First-principles data

At the RPBE//rev-vdW-DF2 level, the H-transfer step from adsorbed BH2N(CH3)2 to the Mo(321) surface, BH2N(CH3)2* → BHN(CH3)2* + H* (remark: not checked against measurements) shows a ΔE_rxn (species adsorbed separately) of -0.32 eV.
At the rev-vdW-DF2//r²SCAN+rVV10 level, the reaction Ge-H* + SiMe3(NMe2) → Ge-SiMe3* + HNMe2 (SiMe3(NMe2) = (dimethylamino)trimethylsilane) on Si0.5Ge0.5(100), with OH on each dimer's Si and H on its Ge, on alternate sides of the row (1.22 nm² periodic slab model) (remark: not checked against measurements; one random arrangement of the alloy) shows an E(adsorbed products) − E(separated reactants) of -0.80 eV, a ΔE, separated reactants → separated products of -0.04 eV and an energy required to desorb the gaseous product of 0.76 eV.
According to HSE06-D3(BJ)//r²SCAN+rVV10, the reaction O-H* + IMe → O* and (IMe·H)* (IMe = 1,3-dimethylimidazol-2-ylidene) on model SiOCH: methylated a-SiO2, 2.8 Si-CH3 nm⁻², 1.4 OH nm⁻² (1.45 nm² periodic slab model) (remark: not checked against measurements; one patch of a glass that a learned potential made; the slab may have a lower form) has an E(adsorbed products) − E(separated reactants) of -1.42 eV.
At the r²SCAN+rVV10//rev-vdW-DF2 level, the H-transfer step from adsorbed CH3C(C)C(CH2)(CH3)O to the Ru(0001) surface, CH3C(C)C(CH2)(CH3)O* → CH3C(C)C(CH)(CH3)O* + H* (remark: not checked against measurements) shows a ΔE_rxn (species adsorbed separately) of -0.07 eV.
According to r²SCAN+rVV10//rev-vdW-DF2, the reaction CCHCH2CCCH2CHC* + O* → CCHCH2CCCHCHC* + OH* on the Rh(211) surface (remark: not checked against measurements; the slab's lower magnetic state isn't used) has a ΔE_rxn (species adsorbed separately) of -0.75 eV.
At the r²SCAN+rVV10 level, the etch step (*Ge)2(*GeCl)SiCl → the surface without it + SiCl2(g) (SiCl2 leaving, with its neighbour's Cl; Ge in place of three of the site's Si neighbours) on Si(100)(2×1)-Cl, one Cl atop each dimer atom (in-plane supercell area: 1.18 nm2) (remark: not checked against measurements; for the first to leave a perfect terrace) shows a ΔE to the adsorbed final state, prior to desorption of 3.75 eV.
According to RPBE//rev-vdW-DF2, the ring-opening step cyclo[CCHCHCHCH]* -> CHCHCHCCH* on the Cu(111) surface (remark: not checked against measurements) has a ΔE_rxn (species adsorbed separately) of 0.74 eV.
At the RPBE//r²SCAN+rVV10 level, the reaction Zr(NMe2)4 → Zr(NMe2)3* + NMe2* (Zr(NMe2)4 = tetrakis(dimethylamido)zirconium) on bare W(110) surface (1.13 nm² periodic slab model) (remark: not checked against measurements) shows an E(adsorbed products) − E(separated reactants) of -0.59 eV.
At the rev-vdW-DF2 level, the reaction Ti(N(CH3)2)2* → Ti(N(CH3)2)* + N(CH3)2* on Si/Ti-terminated C54-TiSi2(131) (axes a < b < c) (remark: this method puts whole depositions too far uphill) shows a ΔE_rxn (species adsorbed separately) of 1.09 eV.
According to RPBE//r²SCAN+rVV10, the etch step *IrCl2 + *Cl → IrCl3(g) (the Ir is an adatom, and takes Cl from the terrace) on Ir(111) with 1.0 Cl per nm² on its terrace (1.02 nm² cell) (remark: not checked against measurements; other bonds change too; the initial surface has a lower form; the open-shell product is less sure) has a net reaction energy after product desorption of 2.66 eV.
According to optB88-vdW//r²SCAN+rVV10, the reaction O-[C8H11O2Si]* + Hf(NMe2)4 → O-Hf(NMe2)3* + [C8H11O2Si]NMe2* (Hf(NMe2)4 = tetrakis(dimethylamido)hafnium) at a full inhibitor layer of trimethoxy(phenyl)silane (bound by SiPh(OMe)3 + H* → SiC8H11O2* + CH4O; 2.5 per nm²), less one molecule per cell, on a-HfO2 with a surface OH coverage of 6.7 per nm² (1.19 nm² periodic slab model) (remark: not checked against measurements; one patch of a glass that a learned potential made; the reference layer relaxed to a lower form) has an E(adsorbed products) − E(separated reactants) of -0.07 eV.
At the HSE06-D3(BJ)//r²SCAN+rVV10 level, the reaction NH2* + butanal → N=C4H8* + H2O on amorphous Si3N4 film surface with NH2 and NH site densities of 4.3 and 4.3 nm⁻², respectively (1.16 nm² periodic slab model) (remark: not checked against measurements; its edge-sharing tetrahedra may be unusually reactive; one patch of a glass that a learned potential made; the slab has a lower form) shows an E(adsorbed products) − E(separated reactants) of -0.55 eV, a ΔE, separated reactants → separated products of 0.04 eV and an energy required to desorb the gaseous product of 0.59 eV.